We ran r2SCAN on tetragonal Ca4Sn2N(001) surface in #141 (slab thickness = 7.2 Å) and found that its work function Φ is 3.29 eV.
We ran rVV10 on a free-standing 2D crystal of rhombohedral SbP in #160 (3 monolayers) (remark: doubtful) and found that its work function Φ is 3.97 eV.
We ran HSE06 on a (110) slab of MgSc2Ir (≈9-Å-thick layer with the outermost Ir substituted by Co, indices in the ordered crystal's lattice basis) and found that its work function Φ is 3.60 eV.
We ran HISS on orthorhombic Sc3As2(010) surface in #62 (slab thickness = 3.9 Å) and found that its work function Φ is 3.51 eV.
When tetragonal AgZn4(101) surface in #139 (slab thickness = 8.2 Å) is calculated with GAM, the work function Φ is 4.16 eV.
We ran PBEsol on cubic CaLaAuZn(110) surface in #216 (slab thickness = 10.3 Å) and found that its work function Φ is 2.98 eV.
When tetragonal Cr2Co(110) surface in #139 (slab thickness = 8.5 Å) is calculated with r2SCAN, the work function Φ is 4.59 eV.
We ran PBEsol on tetragonal Mg2Y3Sc(101) surface in #123 (slab thickness = 7.0 Å) (remark: doubtful: the cells may differ in a second way, such as a distortion that only some of them made, so their differences needn't come from the stated change) and found that its work function Φ is 3.23 eV.
We ran r2SCAN+D3(BJ)-ATM on orthorhombic Y3Zn2Al3(010) surface in #63 (slab thickness = 10.5 Å) and found that its work function Φ is 3.26 eV.
We ran HSE06 on orthorhombic W3CrB4(100) surface in #44 (slab thickness = 6.1 Å) and found that its work function Φ is 4.47 eV.
We ran r2SCAN on the (001) surface of Cu4MnTe4 in I-42m (5.9 Å film) and found that its work function Φ is 4.69 eV.
When a (100) slab of HfPd2Cu (film thickness ca. 8 Å, Miller indices {110} referred to the underlying tetragonal lattice) is calculated with PBEsol, the work function Φ is 4.36 eV.
When monoclinic Au5Zn2(100) surface in #15 (slab thickness = 12.7 Å) is calculated with r2SCAN, the work function Φ is 4.70 eV.
When the (100) surface of La8Al2Ge in C2/m (8.8 Å film) is calculated with HSEsol, the work function Φ is 2.73 eV.
We ran HISS on tetragonal TiNb2CN2(110) surface in #139 (slab thickness = 4.3 Å) and found that its work function Φ is 2.76 eV.
We ran optB88-vdW on hexagonal YZrCu2Ga2(11-20) surface in #187 (slab thickness = 8.5 Å) and found that its work function Φ is 3.89 eV.